Crystal  Symmetry  System  Method  Calculated energy band gap [eV]
CdTlRbSe2(010) surface  C2/m  thickness t = 6.6 Å  HISS  2.51